Simulation summary

PCl2Br [#1] by LDA => hole mass (harmonic mean over directions) 0.426 m_e, shear modulus (Hill average) 4.56 GPa, Young's modulus (Hill average) 11.91 GPa, Poisson's ratio (Hill average) 0.306
shandite-type Ni3In2Se2, at 4 GPa by r²SCAN => lowest optical phonon at the zone centre (negative if imaginary) 82.83 cm⁻¹
ordered In0.2Ga0.8P [#119] by GFN1-xTB (tight binding) (remark: without LO-TO splitting) => top optical phonon 364 cm⁻¹
cobalt monoselenide (CoSe) [#194] by r2SCAN+rVV10 => computed band gap 0.00 eV
ZrSn2Se6 [#12] by PET-OMat-S (machine-learned potential) (remark: doubtful: it includes the strain energy of another functional's geometry) => energy of formation -0.63 eV per atom
Ga2NAs [#160], at 6 GPa by PBEsol => density of states within about 0.2 eV of the Fermi level 0.140 states/eV per atom, resistivity times mean free path, ρλ (mean over directions) 41.33 10⁻¹⁶ Ω m², resistivity times mean free path, ρλ (in the basal plane) 33.50 10⁻¹⁶ Ω m²
BiSb3STe5 [#160] by rVV10 (remark: doubtful: the gap is so narrow that the bands may be inverted) => hole mass (harmonic mean over directions) 0.174 m_e
Ag3AuSe2 [#166] by MS1 => hole mass (harmonic mean over directions) 0.627 m_e
SbNSe [P21/c] by PBEsol+D3(BJ) (remark: doubtful) => mean electron mass 0.69 electron masses
InAl2As3 [#44], (001) in-plane biaxial strain of -3.6%, no out-of-plane cell relaxation by PET-MAD-S 1.6 (machine-learned potential) (remark: without LO-TO splitting) => top optical phonon 390 cm⁻¹
RbAlSbH [#156] by LDA => volume 24.8 Å³ per atom
Sc3HfZr2Ni6 [#12], +1% (001) biaxial strain by vdW-DF3-opt1 => density of states within about 0.4 eV of the Fermi level 0.888 states/eV per atom
In4Al3P6As [#160] by LDA => energy of formation -0.36 eV per atom
Ca2SnTe3 [#71] by PBEsol (remark: without LO-TO splitting) => top optical phonon 179 cm⁻¹
CdSb2PbO6 [#146] by SevenNet-l3i5 (machine-learned potential) => elastic constant C44 6.75 GPa, Poisson's ratio (Hill average) 0.375, longitudinal speed of sound in a polycrystal 2.663 km/s, transverse speed of sound in a polycrystal 1.190 km/s, elastic Debye temperature 156.1 K
PSeBr [#160] by HSE06+D3(BJ) => computed band gap 1.25 eV
lanthanum monoxide (LaO) [#70] by r²SCAN => density of states within about 0.4 eV of the Fermi level 0.417 states/eV per atom
CaCuO2 [#123] by BLYP => lowest optical phonon at the zone centre (negative if imaginary) -50.07 cm⁻¹
ordered BaSn0.5Ge0.5 [#38], (001) in-plane biaxial strain of +2.25%, no out-of-plane cell relaxation by r2SCAN+SOC => computed band gap 0.00 eV
yavapaiite-type SrGeP2O8 [#12], uniaxial [010] strain of +1% by r²SCAN => longest distance from Ge to its first shell of neighbours 1.900 Å, mean transverse strain -0.363 %
Ca3ZnAl3Ga2 [#189], using the Ca3ZnAl3Sn2 cell parameters by TM => density of states within about 0.2 eV of the Fermi level 0.478 states/eV per atom
ScMnCuPt [#216] by MS2 => energy of formation -0.51 eV per atom
LiZrIrGe [#216] by vdW-DF-cx => energy of formation -0.75 eV per atom
Hf3InB [#221] by HSE06 => volume 19.4 Å³ per atom